crystal & space group & system & method & remark & directional harmonic mean hole mass ⟨1/m$_{h}$*⟩⁻¹ [m0] \\
\hline
3R-molybdenum diselenide & R3m & 2D sheet, 4 layers & DFT-LDA & - & 0.940 \\
Sr$_{2}$HfZrS$_{4}$O$_{2}$ & C2/m & - & DFT-LDA & doubtful & 0.652 \\